Calculated properties

We ran r2SCAN+rVV10 on HfCl4 adsorbed on a full inhibitor layer of butanoic acid (bound by nPrCOOH → C4H7O* + O* + ½ H2; 4.0 per nm²), less one molecule per cell, on clean W(110) surface (1.48 nm² surface unit cell) (remark: not checked against measurements) and found that its molecular adsorption energy (negative if bound) is -2.08 eV.

We ran r²SCAN on a Ga atom (bonded to 4 O; 3.42 Å from the defect) at an O vacancy holding two H (charge +2; as one H on metal and a hydroxyl; the missing O was bonded to 3 Ga; nearest metals Ga at 1.8 Å, Ga at 1.9 Å, Ga at 2.2 Å, Ga at 3.4 Å and Ga at 3.7 Å) in amorphous gallium zinc oxide with an atomic Ga:Zn ratio of 5:1 (remark: such values missed their lab check; a learned potential made the glass) and found that its C_Q(⁷¹Ga) is 25.8 MHz and its electric field gradient asymmetry parameter is 0.38.

When an O atom (of a hydroxyl; neighbours Ga at 1.99 Å (which has 5 O), Zn at 2.01 Å (4 O), Zn at 2.18 Å (5 O); H at 0.979 Å; 0.98 Å from the defect) at interstitial H (charge +1; as a hydroxyl; nearest metals Zn at 2.4 Å, Ga at 2.5 Å, Zn at 2.7 Å, Zn at 2.7 Å and Zn at 2.7 Å) in amorphous indium gallium zinc oxide with an atomic ratio of In:Ga:Zn = 1:1:4 (broadening of 1 eV, energy axis shifted so the ZnO peak matches experiment) is calculated with LAK with a full core hole on r2SCAN geometries (remark: such values missed their lab check; a learned potential made the glass; includes a lasting rearrangement of the glass), the E$_{onset}$ (O K-edge, σ = 0.25 Mb) is 533.76 eV, the O K-edge XAS centroid (528–548 eV) is 539.86 eV, the photon energy of the 1st of 2 absorption maxima at the oxygen K edge is 536.1 eV and the O K-edge absorption peak energy (2nd of 2 peaks) is 539.4 eV.

We ran PBEsol on interstitial F in 3C-SiC (space group F-43m) (charge -1) and found that its fluorine–silicon distance for the 4 closest silicon neighbors is 1.90 Å, its longitudinal force constant Φ$_L$(F–Si) for the 4 Si atoms nearest to F is 1.4 eV/Å², its fluorine–carbon distance for the 6 closest carbon neighbors is 2.28 Å and its longitudinal force constant Φ$_L$(F–C) for the 6 C atoms nearest to F is 7.5 eV/Å².

When an O atom (bonded to 1 Al at 1.77 Å and 1 Ga at 1.80 Å with an angle of 116°; 1.8 Å from the defect's centre; 0.1 Å into the amorphous Al2O3 from the interface) at a Ga dangling bond (backed by two As and one O) (charge +1; 0.9 Å into the In0.5Ga0.5As from the interface) in a stack of Al2O3 on cation-terminated In0.5Ga0.5As(001) is calculated with HSE06 ΔSCF (remark: atoms' shifts narrowly missed their lab check; one small model of the interface; the alloy is an ordered stand-in), the O 1s core-electron binding energy shift (ΔCEBE), zeroed at the interior average of the amorphous Al$_2$O$_3$ film without the defect is -0.86 eV.

When the reaction [C2H4]H* + RuO4 → [C2H4]ORuO2(OH)* at a full inhibitor layer of iodoethane (bound by EtI → C2H5* + I*; 2.7 per nm²) on clean Cu(111) surface (1.48 nm² surface unit cell) is calculated with r2SCAN+rVV10 (remark: not checked against measurements), the reaction energy with the products still adsorbed, referenced to the separated reactants is -3.24 eV.

When O vacancy near the amorphous HfO$_2$/amorphous InGaZnO$_4$ interface (6.7 Å into the amorphous InGaZnO4 from interface 2, total charge 0, reaction: the O vacancy + H2 → 2 H on its cations) is calculated with r2SCAN+rVV10 (remark: one path at one site in one model; may include a change elsewhere in the stack; the reactants have a lower arrangement; not checked against measurements), the energy change from the isolated neutral site and gaseous H$_2$ to the initial state is 0.57 eV.

We ran transition-state theory on rev-vdW-DF2//r2SCAN+rVV10 on the reaction CHO2* → H* + CO2 at a full inhibitor layer of HCOOH (bound by HCOOH → CHO2* + ½ H2; 7.2 per nm²) on clean Mo(110) surface (1.54 nm² surface unit cell) (remark: r2SCAN+rVV10 missed its lab check on layers' densities and losses; a higher saddle may lie on the way) and found that its k$_B$ T² d ln k$_{fwd}$/dT at 250 °C is 1.34 eV, its base-10 logarithm of the forward rate constant in s⁻¹ at 250 °C is 0.8 and its log10 of the back-reaction rate constant in s⁻¹ at 250 °C is 7.0.

We ran LAK on r2SCAN geometries on an O atom (bonded to 1 Ga and 3 Zn; 3.54 Å from the defect) at an O vacancy holding one H (charge -1; as H on metal; the missing O was bonded to 1 In, 1 Ga and 1 Zn; nearest metals Ga at 1.7 Å, In at 2.1 Å, Zn at 2.5 Å, Ga at 2.9 Å and Ga at 3.1 Å) in amorphous indium gallium zinc oxide with an atomic ratio of In:Ga:Zn = 1:2:1 (remark: such values missed their lab check; a learned potential made the glass; it may ionize in a larger cell; metals trap two of the electrons, and in HSE06 such forms are almost never as stable as charge +1) and found that its C_Q(¹⁷O) is -3.24 MHz.

We ran rev-vdW-DF2//r2SCAN+rVV10 on MoO2Cl2 adsorbed on a full inhibitor layer of acetic acid (bound by AcOH → C2H3O2* + ½ H2; 7.6 per nm²) on bare Ru(0001) (1.57 nm² cell) (remark: not checked against measurements; the adsorbed precursor is ionized, so this holds only at about one per cell) and found that its molecular adsorption energy (negative if bound) is -0.64 eV.

When the polar Pca2₁ phase of ZrO$_2$ with 18.8 cat.% Y and compensating vacancies on 4.69% of O sites (unstressed, one Zr$_{26}$Y$_6$O$_{61}$ special quasi-random structure, single-domain, long axis labelled 1, positive 3 along the polarization relative to the fluorite parent phase) is calculated with HSE06 (remark: not checked against measurements; the polar phase is strongly distorted; a more distorted form of the stress-free polar phase is lower), the stiffness coefficient C44 is 65 GPa, the stiffness coefficient C55 is 54 GPa and the stiffness coefficient C66 is 74 GPa.

We ran HSE06 on r2SCAN geometries on an In atom (bonded to 5 O; to 6 O without the defect; 2.51 Å from the defect) at interstitial H (charge -1; as a hydroxyl; nearest metals Ga at 2.2 Å, In at 2.5 Å, Zn at 2.6 Å, Ga at 2.7 Å and Ga at 2.8 Å) in amorphous InGaZnO$_4$ generated with a cooling rate of 3 K/ps (remark: such values missed their lab check, which had only other elements; a learned potential made the glass; it may ionize in a larger cell; metals trap two of the electrons, and in HSE06 such forms are almost never as stable as charge +1; includes a lasting rearrangement of the glass) and found that its ¹¹⁵In C_Q is 259 MHz.